| compound | symmetry | method | net spin moment [μ_B/atom] |
|---|---|---|---|
| BaW2P2Se2 | Pmm2 | r²SCAN+rVV10 | 0.00 |